With rev-vdW-DF2, we obtain for a 4-atom Pt cluster on Si(111), with one CH3 on each top Si atom (lowest form found, unreacted with the surface) (remark: the same calculation in r2SCAN+rVV10 missed its lab check; rests on an intact structure that is metastable against reacting with the surface) an energy per metal atom referenced to the bulk phase of the metal of 2.72 eV and an E_2 + E_2 − EN (adsorbed clusters, N the total number of atoms) of 3.25 eV. With DFT-PBEsol, we obtain for 6-atom tantalum cluster on an unsupported MoS₂ monolayer with one out of 16 upper-layer S atoms missing (lowest form found, unreacted with the surface) (remark: the same calculation in r2SCAN+rVV10 missed its lab check; rests on an intact structure that is metastable against reacting with the surface) an energy per metal atom referenced to the bulk phase of the metal of 2.05 eV and an average binding energy per atom of the supported cluster, free-atom reference (positive = bound) of 6.88 eV. With RPBE, we obtain for a 3-atom Al cluster on bare TiN(111), ending in Ti (lowest form found, unreacted with the surface) (remark: the same calculation in r2SCAN+rVV10 missed its lab check; the slab's magnetism may be an artefact) an energy per metal atom referenced to the bulk phase of the metal of -0.46 eV and an average binding energy per atom of the supported cluster, free-atom reference (positive = bound) of 3.62 eV.